DFT results

Compound & Space group & Case & Theory & Remark & Result \\
\hline
Cs2In3 & I4/mmm & holes & r2SCAN+SOC & The undoped crystal's own electrons and holes change the coefficient by 10 μV/K or more up to 10²⁰ per cm³ at 300 K, up to 10²⁰ at 600 K and up to 10²⁰ at 900 K, and the second set's often at heavier doping and lower temperature too. Those values, of which some even have their sign reversed, hang on the gap, and on giving electrons and holes the same relaxation time. r2SCAN can close a real gap. HSE06 gives these bands a gap of 0.16 eV & S (900 K, doping 1e+18 cm⁻³) -74 uV/K; S (900 K, doping 1e+19 cm⁻³) -70 uV/K; S (900 K, doping 1e+20 cm⁻³) -6 uV/K; S (900 K, doping 1e+21 cm⁻³) 75 uV/K \\
Ag$_{2}$GeO$_{3}$ & P2$_{1}$2$_{1}$2$_{1}$, #19 & electrons & HSE06+SOC & - & S (900 K, doping 1e+18 cm⁻³) -517 uV/K; S (900 K, doping 1e+19 cm⁻³) -322 uV/K; S (900 K, doping 1e+20 cm⁻³) -143 uV/K \\
RuSbAs & Pmn2$_{1}$, #31 & electrons & r2SCAN+SOC & The undoped crystal's own electrons and holes change the coefficient by 10 μV/K or more up to 10¹⁹ per cm³ at 600 K and up to 10²⁰ at 900 K, and the second set's often at heavier doping and lower temperature too. Those values, of which some even have their sign reversed, hang on the gap, and on giving electrons and holes the same relaxation time. r2SCAN usually makes a gap too narrow. HSE06 gives these bands a gap of 0.72 eV & S (900 K, doping 1e+18 cm⁻³) 25 uV/K; S (900 K, doping 1e+19 cm⁻³) -27 uV/K; S (900 K, doping 1e+20 cm⁻³) -238 uV/K; S (900 K, doping 1e+21 cm⁻³) -141 uV/K \\
PrTlTe$_{2}$ & R$\bar{3}$m, #166 & holes & HSE & - & S (900 K, doping 1e+18 cm⁻³) 427 uV/K; S (900 K, doping 1e+19 cm⁻³) 251 uV/K; S (900 K, doping 1e+20 cm⁻³) 102 uV/K \\
Ga$_{2}$ZnSiAs$_{4}$ & I$\bar{4}$2m, #121 & holes & HSE06+SOC & - & S (900 K, doping 1e+18 cm⁻³) 632 uV/K; S (900 K, doping 1e+19 cm⁻³) 435 uV/K; S (900 K, doping 1e+20 cm⁻³) 249 uV/K; S (900 K, doping 1e+21 cm⁻³) 108 uV/K \\
ZnHgSe$_{2}$ & P$\bar{4}$m2, #115 & holes & HSE06+SOC & - & S (900 K, doping 1e+18 cm⁻³) 552 uV/K; S (900 K, doping 1e+19 cm⁻³) 443 uV/K; S (900 K, doping 1e+20 cm⁻³) 259 uV/K; S (900 K, doping 1e+21 cm⁻³) 116 uV/K \\
Zr(AsO4)F & C2/m & holes & HSE06+SOC & The holes are so heavy that they may hop rather than move in bands, which the calculation assumes & S (900 K, doping 1e+18 cm⁻³) 869 uV/K; S (900 K, doping 1e+19 cm⁻³) 671 uV/K; S (900 K, doping 1e+20 cm⁻³) 472 uV/K; S (900 K, doping 1e+21 cm⁻³) 274 uV/K \\
Cu2GeS3 & Imm2 & electrons & HSE06+SOC & - & S (900 K, doping 1e+18 cm⁻³) -238 uV/K; S (900 K, doping 1e+19 cm⁻³) -394 uV/K; S (900 K, doping 1e+20 cm⁻³) -239 uV/K; S (900 K, doping 1e+21 cm⁻³) -84 uV/K \\
ZnBaOS & Cmcm, #63 & electrons & HSE06+SOC & - & S (900 K, doping 1e+18 cm⁻³) -556 uV/K; S (900 K, doping 1e+19 cm⁻³) -359 uV/K; S (900 K, doping 1e+20 cm⁻³) -178 uV/K \\
Cd3Se2S & Cc & electrons & r2SCAN+SOC & - & S (900 K, doping 1e+18 cm⁻³) -371 uV/K; S (900 K, doping 1e+19 cm⁻³) -187 uV/K; S (900 K, doping 1e+20 cm⁻³) -66 uV/K \\
InZnPS & R3m, #160 & holes & r2SCAN+SOC & - & S (900 K, doping 1e+18 cm⁻³) 660 uV/K; S (900 K, doping 1e+19 cm⁻³) 464 uV/K; S (900 K, doping 1e+20 cm⁻³) 271 uV/K; S (900 K, doping 1e+21 cm⁻³) 103 uV/K \\
CdMgTeSe & R3m, #160 & electrons & r2SCAN+SOC & - & S (900 K, doping 1e+18 cm⁻³) -412 uV/K; S (900 K, doping 1e+19 cm⁻³) -222 uV/K; S (900 K, doping 1e+20 cm⁻³) -83 uV/K \\
Ca$_{2}$NH & Fd$\bar{3}$m, #227 & electrons & HSE06+SOC & - & S (900 K, doping 1e+18 cm⁻³) -679 uV/K; S (900 K, doping 1e+19 cm⁻³) -481 uV/K; S (900 K, doping 1e+20 cm⁻³) -287 uV/K; S (900 K, doping 1e+21 cm⁻³) -121 uV/K \\
HfS2 & P21/m & holes & r2SCAN+SOC & - & S (900 K, doping 1e+18 cm⁻³) 732 uV/K; S (900 K, doping 1e+19 cm⁻³) 535 uV/K; S (900 K, doping 1e+20 cm⁻³) 341 uV/K; S (900 K, doping 1e+21 cm⁻³) 170 uV/K \\
Pt$_{2}$PdZnO$_{6}$ & Cmmm, #65 & electrons & r2SCAN+SOC & The undoped crystal's own electrons and holes change the coefficient by 10 μV/K or more up to 10¹⁹ per cm³ at 900 K, and the second set's often at heavier doping and lower temperature too. Those values, of which some even have their sign reversed, hang on the gap, and on giving electrons and holes the same relaxation time. r2SCAN usually makes a gap too narrow. HSE06 gives these bands a gap of 2.18 eV & S (900 K, doping 1e+18 cm⁻³) 42 uV/K; S (900 K, doping 1e+19 cm⁻³) -554 uV/K; S (900 K, doping 1e+20 cm⁻³) -425 uV/K; S (900 K, doping 1e+21 cm⁻³) -230 uV/K \\
Ca3WO6 & C2/m & holes & HSE06+SOC & The holes are so heavy that they may hop rather than move in bands, which the calculation assumes & S (900 K, doping 1e+18 cm⁻³) 888 uV/K; S (900 K, doping 1e+19 cm⁻³) 689 uV/K; S (900 K, doping 1e+20 cm⁻³) 491 uV/K; S (900 K, doping 1e+21 cm⁻³) 292 uV/K \\
BiSnSr$_{2}$P & P2$_{1}$/m, #11 & electrons & r2SCAN+SOC & The undoped crystal's own electrons and holes change the coefficient by 10 μV/K or more up to 10¹⁸ per cm³ at 600 K and up to 10¹⁹ at 900 K, and the second set's often at heavier doping and lower temperature too. Those values hang on the gap, and on giving electrons and holes the same relaxation time. r2SCAN usually makes a gap too narrow. HSE06 gives these bands a gap of 0.40 eV & S (900 K, doping 1e+18 cm⁻³) -194 uV/K; S (900 K, doping 1e+19 cm⁻³) -220 uV/K; S (900 K, doping 1e+20 cm⁻³) -137 uV/K; S (900 K, doping 1e+21 cm⁻³) -84 uV/K \\
ZrCl & R$\bar{3}$m, #166 & holes & r2SCAN+SOC & The undoped crystal's own electrons and holes change the coefficient by 10 μV/K or more up to 10²⁰ per cm³ at 300 K, up to 10²⁰ at 600 K and up to 10²¹ at 900 K, and the second set's often at heavier doping and lower temperature too. Those values, of which some even have their sign reversed, hang on the overlap, and on giving electrons and holes the same relaxation time. r2SCAN can close a real gap. HSE06 gives these bands no gap & S (900 K, doping 1e+18 cm⁻³) -47 uV/K; S (900 K, doping 1e+19 cm⁻³) -46 uV/K; S (900 K, doping 1e+20 cm⁻³) -40 uV/K; S (900 K, doping 1e+21 cm⁻³) 20 uV/K \\
BiLa$_{3}$O$_{4}$Se$_{3}$ & Amm2, #38 & holes & r2SCAN+SOC & - & S (900 K, doping 1e+18 cm⁻³) 751 uV/K; S (900 K, doping 1e+19 cm⁻³) 554 uV/K; S (900 K, doping 1e+20 cm⁻³) 357 uV/K; S (900 K, doping 1e+21 cm⁻³) 169 uV/K \\
SrLaAuS3 & Cmcm & electrons & HSE06+SOC & - & S (900 K, doping 1e+18 cm⁻³) -621 uV/K; S (900 K, doping 1e+19 cm⁻³) -425 uV/K; S (900 K, doping 1e+20 cm⁻³) -245 uV/K; S (900 K, doping 1e+21 cm⁻³) -100 uV/K \\
Na$_{3}$IrN$_{6}$O$_{12}$ & R$\bar{3}$m, #166 & holes & r2SCAN+SOC & - & S (900 K, doping 1e+18 cm⁻³) 802 uV/K; S (900 K, doping 1e+19 cm⁻³) 604 uV/K; S (900 K, doping 1e+20 cm⁻³) 405 uV/K; S (900 K, doping 1e+21 cm⁻³) 204 uV/K \\
C$_{12}$H$_{21}$N$_{2}$NaS & P$\bar{1}$, #2 & electrons & r2SCAN+SOC & The electrons are so heavy that they may hop rather than move in bands, which the calculation assumes & S (900 K, doping 1e+18 cm⁻³) -779 uV/K; S (900 K, doping 1e+19 cm⁻³) -580 uV/K; S (900 K, doping 1e+20 cm⁻³) -382 uV/K; S (900 K, doping 1e+21 cm⁻³) -187 uV/K \\
Nb$_{3}$LaO$_{9}$ & P2$_{1}$/m, #11 & electrons & HSE06+SOC & - & S (900 K, doping 1e+18 cm⁻³) -746 uV/K; S (900 K, doping 1e+19 cm⁻³) -548 uV/K; S (900 K, doping 1e+20 cm⁻³) -351 uV/K; S (900 K, doping 1e+21 cm⁻³) -164 uV/K \\
ThNCl & P4/nmm & holes & HSE06+SOC & - & S (900 K, doping 1e+18 cm⁻³) 797 uV/K; S (900 K, doping 1e+19 cm⁻³) 599 uV/K; S (900 K, doping 1e+20 cm⁻³) 401 uV/K; S (900 K, doping 1e+21 cm⁻³) 204 uV/K \\
Ga$_{2}$CaTeO$_{6}$ & C2/c, #15 & holes & r2SCAN+SOC & - & S (900 K, doping 1e+18 cm⁻³) 825 uV/K; S (900 K, doping 1e+19 cm⁻³) 627 uV/K; S (900 K, doping 1e+20 cm⁻³) 428 uV/K; S (900 K, doping 1e+21 cm⁻³) 227 uV/K \\
AlGa$_{7}$Sb$_{8}$ & F$\bar{4}$3m, #216 & holes & HSE06+SOC & - & S (900 K, doping 1e+18 cm⁻³) 456 uV/K; S (900 K, doping 1e+19 cm⁻³) 356 uV/K; S (900 K, doping 1e+20 cm⁻³) 179 uV/K \\
NbNiTe5 & Cmcm & holes & HSE06+SOC & - & S (900 K, doping 1e+18 cm⁻³) 0 uV/K; S (900 K, doping 1e+19 cm⁻³) 0 uV/K; S (900 K, doping 1e+20 cm⁻³) 0 uV/K; S (900 K, doping 1e+21 cm⁻³) -1 uV/K \\
AuLuSi & P$\bar{6}$m2, #187 & holes & r2SCAN+SOC & The undoped crystal's own electrons and holes change the coefficient by 10 μV/K or more up to 10²⁰ per cm³ at 300 K, up to 10²⁰ at 600 K and up to 10²¹ at 900 K, and the second set's often at heavier doping and lower temperature too. Those values, of which some even have their sign reversed, hang on the overlap, and on giving electrons and holes the same relaxation time. r2SCAN can close a real gap. HSE06 gives these bands no gap & S (900 K, doping 1e+18 cm⁻³) -22 uV/K; S (900 K, doping 1e+19 cm⁻³) -22 uV/K; S (900 K, doping 1e+20 cm⁻³) -19 uV/K; S (900 K, doping 1e+21 cm⁻³) 12 uV/K \\
PdCs$_{3}$H$_{5}$ & P4/mbm, #127 & holes & HSE06+SOC & - & S (900 K, doping 1e+18 cm⁻³) 605 uV/K; S (900 K, doping 1e+19 cm⁻³) 408 uV/K; S (900 K, doping 1e+20 cm⁻³) 219 uV/K; S (900 K, doping 1e+21 cm⁻³) 81 uV/K \\
ScBiSe$_{3}$ & R3m, #160 & holes & r2SCAN+SOC & The undoped crystal's own electrons and holes change the coefficient by 10 μV/K or more up to 10¹⁸ per cm³ at 600 K and up to 10¹⁹ at 900 K, and the second set's often at heavier doping and lower temperature too. Those values hang on the gap, and on giving electrons and holes the same relaxation time. r2SCAN usually makes a gap too narrow. HSE06 gives these bands a gap of 0.65 eV & S (900 K, doping 1e+18 cm⁻³) 156 uV/K; S (900 K, doping 1e+19 cm⁻³) 351 uV/K; S (900 K, doping 1e+20 cm⁻³) 205 uV/K; S (900 K, doping 1e+21 cm⁻³) 70 uV/K \\
GaAl3O6 & P-1 & electrons & HSE06+SOC & - & S (900 K, doping 1e+18 cm⁻³) -510 uV/K; S (900 K, doping 1e+19 cm⁻³) -314 uV/K; S (900 K, doping 1e+20 cm⁻³) -137 uV/K \\
NaScSi2O6 & C2/c & holes & HSE06+SOC & - & S (900 K, doping 1e+18 cm⁻³) 801 uV/K; S (900 K, doping 1e+19 cm⁻³) 603 uV/K; S (900 K, doping 1e+20 cm⁻³) 406 uV/K; S (900 K, doping 1e+21 cm⁻³) 220 uV/K \\